Calculated properties

When a freestanding nanowire (growth direction [100], diameter 0.96 nm) of Mo3Si (trimolybdenum silicide) [Pm-3n, No. 223] (24 atoms per repeat, as Mo18Si6) is calculated with DFT (r2SCAN) (remark: magnetic here, unlike the bulk, perhaps spuriously), the highest atom-resolved magnetic moment is 0.43 Bohr magnetons, the min. on-site moment μ_min (negative if antiparallel to μ_max) is -0.07 Bohr magnetons and the net magnetic moment per 24-atom cell (sum of atomic moments) is 1.82 Bohr magnetons.